DFT results

With SevenNet-l3i5 (machine-learned potential), we obtain for a neutral Si-on-Al antisite (6-fold site) in sillimanite (Al2SiO5) (Pnma) (32-atom cell, from the pure elements) a ΔE_f of 3.44 eV. Calculations on a V_Ge^{×} center (site 3 of 3) in Ge3 Si7 (R3m) (30-atom cell, Si-rich) with SevenNet-0 (machine-learned potential) yield a ΔE_f of 2.35 eV. Calculations on a V_O^{×} center (site 2 of 6) in Hf3 O8 Zr1 (Pmm2) (24-atom cell, from the pure elements) with MACE-MPA-0 (machine-learned potential) yield a ΔE_f of 5.92 eV. With PET-OMat-S (machine-learned potential), we obtain for a V_Ag^{×} center in B1 silver(I) chloride (32-atom cell, Ag-rich) a ΔE_f of 0.08 eV.